{"compound": "CoPt₇", "space_group": "Fm3̄m", "system": "-1% equibiaxial strain in (001)", "method": "PBEsol", "remark": "doubtful", "net magnetization [μB per atom]": 0.48}